First-principles data

NbRuRhAl (space group P4mm); WC; density of states within about 0.2 eV of the Fermi level: 0.652 states/eV per atom; mean Fermi velocity: 4.059 10⁵ m/s
Co$_2$YP$_2$ (space group I4/mmm); AM05; density of states within about 0.2 eV of the Fermi level: 0.533 states/eV per atom; spin polarisation near the Fermi level: -15.24 %; largest spin moment on one atom: 0.600 μB
CoIrRuNb (space group Pmmm); LDA; density of states within about 0.2 eV of the Fermi level: 0.830 states/eV per atom; mean Fermi velocity: 4.230 10⁵ m/s
CuPt$_2$Ni (space group Pmmm); HSE06; density of states within about 0.2 eV of the Fermi level: 0.355 states/eV per atom; spin polarisation near the Fermi level: -22.60 %; largest spin moment on one atom: 1.370 μB